C on O's site next to La on Hf's site in monoclinic HfO2 (space group P21/c) (charge +3, on the O site with 3 Hf at 2.04 to 2.14 Å, atom: C with 2 O at 1.30 to 1.33 Å and 2 Hf at 2.38 to 2.65 Å, part of the defect) was studied in HSE06 ΔSCF on r2SCAN geometries (remark: such values missed their lab check), where its C 1s core-level shift with respect to the carbon interstitial in the +4 charge state equals -2.73 eV.
A C atom (bonded to 3 H and In; one of 3 alike) of intact adsorbed InMe3 on (10-10) surface of AlN with one NH2 group bound to each outermost aluminum atom and one hydrogen atom to each outermost nitrogen atom (coverage 1.08 per nm²) was studied in HSE06 ΔSCF on r2SCAN+rVV10 geometries (remark: not checked against measurements), where its ΔEB(C 1s) relative to gas-phase TMIn (C bound to 3 H and In) equals -1.87 eV.
A C atom (bonded to H, 2 C and Ru; one of 5 alike) of intact adsorbed (benzene)(1,3-cyclohexadiene)ruthenium on bare TiN(100) surface (coverage 0.86 per nm²) was studied in RPBE ΔSCF on r2SCAN+rVV10 geometries (remark: not checked against measurements; partly dissociated, with a bond stretched by over 18%), where its core-level C 1s binding-energy shift (relative to C bonded to H, 2 C and Ru in gaseous Ru(C6H6)(chd), a weighted mean over 9 such atoms, after adding the adsorbate-free surface's work function) equals -2.57 eV.
Within r2SCAN ΔSCF on r2SCAN+rVV10 geometries, a C atom (in C6H17HfN2O; bonded to 2 H, N and C; C-N 1.46 Å, C-C 1.53 Å) of the adsorbed product of the step O-Hf(NEtMe)3* + H2O → O-Hf(NEtMe)2(OH)* + HNEtMe (earlier: Hf(NEtMe)4 binds at O-H and loses NEtMe as HNEtMe) on OH-terminated amorphous InGaZnO4 (6.9 OH nm⁻²) (coverage 0.86 per nm²) (remark: not checked against measurements; one small patch, and a learned potential made the glass; the surface is metastable, as it has a lower form; the product may have lower forms) is found to have a carbon 1s core-electron binding energy shift (ΔCEBE) from C bonded to 2 H, N and C in gaseous tetrakis(ethylmethylamino)hafnium of -1.09 eV, a ΔEIS(C 1s) relative to C bonded to 2 H, N and C in gaseous Hf(NEtMe)4 of -0.27 eV and a final-state (screening) contribution to the C 1s core-level shift relative to C bonded to 2 H, N and C in gaseous Hf(NEtMe)4 of -0.82 eV.
A C atom (bonded to 3 H and C; one of 3 alike) of intact adsorbed dicobalt hexacarbonyl tert-butylacetylene on adsorbate-free Ir(111) (coverage 0.63 per nm²) was studied in PBEsol ΔSCF on r2SCAN+rVV10 geometries (remark: not checked against measurements; partly dissociated, with a bond stretched by over 18%; at best metastable, as a reacted form is lower), where its core-level C 1s binding-energy shift (relative to C bonded to 3 H and C in gaseous CCTBA, after adding the adsorbate-free surface's work function) equals -1.43 eV.
A C atom (bonded to O and Co, and to 3 Ru of the surface) of intact adsorbed Co(CO)3(NO) on adsorbate-free Ru(0001) (coverage 0.99 per nm²) was studied in PBEsol ΔSCF on r2SCAN+rVV10 geometries (remark: not checked against measurements; partly dissociated, with a bond stretched by over 18%), where its C 1s CLS with the bare substrate's work function added, vs. gaseous Co(CO)3(NO) (C site bonded to O and Co) equals -3.04 eV.
A C atom (in C6H18HfN3; bonded to 3 H and N; one of 6 alike) of the adsorbed product of the step Hf(NMe2)4 → Hf(NMe2)3* + NMe2* on bare wurtzite ZnO(10-10) surface (coverage 0.75 per nm²) was studied in r2SCAN ΔSCF on r2SCAN+rVV10 geometries (remark: not checked against measurements; the product may have lower forms), where its carbon 1s core-electron binding-energy shift relative to C bonded to 3 H and N in gaseous Hf(NMe2)4, averaged over 8 such atoms equals -0.11 eV, its initial-state contribution to the C 1s core-level binding-energy shift relative to C bonded to 3 H and N in gaseous Hf(NMe2)4, averaged over 8 such atoms equals 0.94 eV and its ΔEFS for C 1s relative to C bonded to 3 H and N in gaseous Hf(NMe2)4, mean of 8 such atoms equals -1.05 eV.
Within PBEsol ΔSCF on r2SCAN+rVV10 geometries, a C atom (in a molecule with no bond to the surface; bonded to H and 2 N; C-N 1.32 to 1.35 Å) of intact adsorbed 1,2,4-triazole on silicon (100) surface (2×1) whose dimers each carry one hydrogen atom and one OH group, with all the groups on the same side of the row (coverage 0.85 per nm²) (remark: not checked against measurements; the surface is metastable, as it has a lower form) is found to have a core-level C 1s binding-energy shift (relative to C bonded to H and 2 N in gaseous triazole, 1.32 and 1.36 Å from its heavy neighbours) of -1.15 eV.